{"formula": "diamond cubic silicon", "sg": "Fd3̄m, No. 227", "case": "sulfur-tin pair (S_Si–Sn_Si), N↑ − N↓ equivalent to 1 μB at q = +1 and 0 μB at q = 0", "xc": "HSE06", "transition level above valence band (+1/0) [eV]": 0.96, "transition level below conduction band (+1/0) [eV]": 0.18}
{"formula": "ordered Hf₀.₅Zr₀.₅O₂", "sg": "P1̄, No. 2", "case": "fluorine at the oxygen position (F_O), ordered alloy, 2i site coordinated by 1 Hf, 2 Zr and 1 O, mean distance 2.20 Å", "xc": "r²SCAN with HSE06 band edges + a polaron self-interaction correction", "remark": "the host's gap may be too narrow; this method missed its lab check", "transition level above valence band (+1/0) [eV]": 4.88, "transition level below conduction band (+1/0) [eV]": 0.50}
{"formula": "rhombohedral molybdenum disulphide", "case": "germanium at the sulfur position (Ge_S), site 3a, first coordination shell 3 × Mo, average site–Mo distance 2.40 Å", "xc": "HSE06", "transition level above valence band (-1/-2) [eV]": 0.86, "transition level below conduction band (-1/-2) [eV]": 0.48}
{"formula": "Sb_W in free-standing monolayer 2H-WSe₂", "xc": "r²SCAN+rVV10", "remark": "such values missed their lab check", "transition level above valence band (-1/-2) [eV]": 2.10, "transition level below conduction band (-1/-2) [eV]": -0.40, "transition level relative to the vacuum level (-1/-2) [eV]": -3.24}